{"formula": "CaLuZn4 intermetallic", "sg": "F-43m, No. 216", "xc": "DFT-PBEsol", "formation enthalpy [eV atom⁻¹]": -0.3}
{"formula": "Li2HgS2 (lithium mercury sulfide)", "sg": "I4/mmm, No. 139", "xc": "DFT-PBEsol", "m_e* [m0]": 0.37}